BaTiO3–CaTiO3 perovskite superlattice with (001) orientation, 1 and 1 cation planes in turn, stress-free, space group Pmm2, pseudocubic axes a ≤ b, single domain at 0 K and fixed strain by r²SCAN+rVV10 with PBEsol's Born charges and ε∞ (remark: this method missed its lab check; the cell is polar, so this may be a frozen ferroelectric's response) => out-of-plane dielectric constant between fields of ±1 MV/cm 115, polarization change ΔP_⊥ under 1 MV/cm applied normal to the layers 10.08 μC/cm2, stored energy density at an out-of-plane field of 1 MV/cm 4.71 J/cm³
perovskite BaTiO3 with 1 Ca substituting for Ti and 1 O vacancy per 8 formula units, 0 K clamped monodomain response, lowest-energy atomic arrangement found, zero-stress geometry in P1, axes a_pc ≤ b_pc ≤ c_pc by DFT-PBEsol (remark: the same calculation in r2SCAN+rVV10 missed its lab check; functionals give different space groups; the cell is polar, so this may be a frozen ferroelectric's response) => differential permittivity along a averaged over fields from −1 to +1 MV/cm 114, change in a-axis polarization from 0 to 1 MV/cm for the field polarity with the smaller response 9.13 μC/cm2, P(1 MV/cm) − P(0) along a in the softer sense 10.95 μC/cm2
perovskite SrHfO3:(La,K) with 1 La and 1 K on the Sr sublattice, 8 formula units, most stable configuration found, fully relaxed, Pm symmetry, pseudocubic a ≤ b ≤ c, clamped single-domain values at 0 K by r²SCAN+rVV10 with PBEsol's Born charges and ε∞ (remark: not checked against measurements) => effective k value along b over ±1 MV/cm 28.7, induced polarisation along the b axis at 1 MV/cm, in the stiffer sense 2.45 μC/cm2, energy stored per unit volume in a 1 MV/cm field along the stiffer of the ±b directions 1.22 J/cm³, induced polarization along b at 1 MV/cm for the field polarity with the larger response 2.46 μC/cm2, stored energy density U under an electric field of 1 MV/cm in the more polarizable sense along b 1.23 J/cm³
rutile TiO2 with 3 B for Ti and 1 interstitial B in 16 formula units, lowest arrangement found, stress-free, space group P1, the ideal rutile cell's axes a ≤ b, single domain at 0 K and fixed strain by r²SCAN+rVV10 with PBEsol's Born charges and ε∞ (remark: this method missed its lab check; the rutile cell can't hold a distortion that may lower it; the cell is polar, so this may be a frozen ferroelectric's response; undoped rutile TiO2 comes out much too soft) => effective k value along b over ±1 MV/cm 65.3, induced polarisation along the b axis at 1 MV/cm, in the stiffer sense 5.60 μC/cm2, energy stored per unit volume in a 1 MV/cm field along the stiffer of the ±b directions 2.69 J/cm³, induced polarization along b at 1 MV/cm for the field polarity with the larger response 5.79 μC/cm2, stored energy density U under an electric field of 1 MV/cm in the more polarizable sense along b 2.77 J/cm³
layered Ruddlesden-Popper perovskite Ca5Sn4O13, space group Cmc2_1, stress-free, a ≤ b (ideal Ruddlesden-Popper axes), single-domain crystal at 0 K under fixed strain by r²SCAN+rVV10 with PBEsol's Born charges and ε∞ (remark: not checked against measurements) => large-signal permittivity along c over ±1 MV/cm 15.9, induced polarization ΔP_c (E ∥ c, 1 MV/cm) 1.32 μC/cm2, W_st (1 MV/cm, E ∥ c) 0.66 J/cm³
perovskite-phase CaTiO3 with Na occupying 1 of the Ca sites and Nb occupying 1 of the Ti sites in 8 formula units, one special quasirandom structure, stress-free geometry, space group P1, pseudocubic a ≤ b ≤ c, mechanically clamped single domain at 0 K by DFT-PBEsol (remark: the same calculation in r2SCAN+rVV10 missed its lab check; the perovskite cell's tilts and polarity may come from its cation order; seems to include a switch that may be irreversible; the cell is polar, so this may be a frozen ferroelectric's response; r2SCAN+rVV10 overestimates undoped CaTiO3's permittivity) => effective k value along b over ±1 MV/cm 172, induced polarisation along the b axis at 1 MV/cm, in the stiffer sense 11.99 μC/cm2, energy stored per unit volume in a 1 MV/cm field along the stiffer of the ±b directions 4.67 J/cm³, induced polarization along b at 1 MV/cm for the field polarity with the larger response 18.22 μC/cm2, stored energy density U under an electric field of 1 MV/cm in the more polarizable sense along b 5.31 J/cm³
8-formula-unit perovskite SrZrO3 cell containing 1 In in place of Zr and 1 H on interstitial sites, 0 K clamped monodomain response, lowest-energy atomic arrangement found, zero-stress geometry in P1, axes a_pc ≤ b_pc ≤ c_pc by DFT (LDA) (remark: not checked against measurements) => large-signal permittivity along c over ±1 MV/cm 34.9, field-induced polarization at 1 MV/cm along c (stiffer field polarity) 2.98 μC/cm2, capacitive energy density on charging to 1 MV/cm along +c or −c, whichever is dielectrically stiffer 1.49 J/cm³, polarization change ΔP from 0 to 1 MV/cm along the softer of the ±c directions 3.03 μC/cm2, electrostatic energy density stored under a field of 1 MV/cm applied in the softer sense of the c axis 1.51 J/cm³
perovskite-phase BaTiO3 with La occupying 4 of the Ba sites and Al occupying 4 of the Ti sites in 8 formula units, single SQS, unstressed, space group Cc (No. 9), a ≤ b ≤ c (pseudocubic), single-domain, T = 0 K, strain held fixed by DFT (LDA) (remark: the same calculation in r2SCAN+rVV10 missed its lab check) => large-signal permittivity along c over ±1 MV/cm 76.9, field-induced polarization at 1 MV/cm along c (stiffer field polarity) 6.68 μC/cm2, capacitive energy density on charging to 1 MV/cm along +c or −c, whichever is dielectrically stiffer 3.24 J/cm³, polarization change ΔP from 0 to 1 MV/cm along the softer of the ±c directions 6.75 μC/cm2, electrostatic energy density stored under a field of 1 MV/cm applied in the softer sense of the c axis 3.25 J/cm³